Calculated properties

* Ba₁₃LaAcSn₁₃O₄₂ [P1]: B3LYP formation energy -2.37 eV atom⁻¹
* Cs₃Al₂H₃F₆ [P6₃/m]: HSE06 theoretical minimum vertical gap between the valence and conduction bands 4.82 eV